DFT results

- TaMoAs$_4$ [P2/m]: LDA (remark: doubtful: it includes the strain energy of another functional's geometry) formation energy from the elements -0.40 eV/atom
- PtNi$_6$Zn$_2$ [C2/m]: BEEF-vdW (remark: doubtful: it includes the strain energy of another functional's geometry) formation energy from the elements -0.12 eV/atom
- Y6N5F [C2/m]: GGA-PBEsol formation energy from the elements -2.02 eV/atom
- Fr$_3$KBr$_4$ [Cmmm]: GGA-PBEsol formation energy from the elements -1.80 eV/atom
- CoNiB$_2$ [Pmc2$_1$]: r²SCAN formation energy from the elements -0.26 eV/atom
- Ir$_5$RhCo$_8$ [C2]: r²SCAN (remark: doubtful) formation energy from the elements 0.05 eV/atom
- SrCaRu$_2$Pb$_4$O$_{12}$ [P$\bar{1}$]: mBEEF (remark: doubtful: it includes the strain energy of another functional's geometry) formation energy from the elements -1.57 eV/atom
- Sc3Co2Zn [P4/mmm]: vdW-DF (remark: doubtful: it includes the strain energy of another functional's geometry) formation energy from the elements -0.39 eV/atom